Computed values

DFT-r2SCAN predicts that a Cl_S center (site 1 of 8) in BeCdZn2S4 (Cm, No. 8) (site fraction 1/16) has a substitution energy of 1.25 eV. DFT-r2SCAN gives Sb substituting for S (site 3 of 4) in Cd6ZnS4Se3 (R3m) (1 in 12) a substitution energy of 2.80 eV.